Y2Pt4Zn3 (Cmce) by DFT (r2SCAN) => states at Fermi level with spin-orbit coupling 0.33 per eV per atom, cohesive energy with spin-orbit coupling 4.63 eV/atom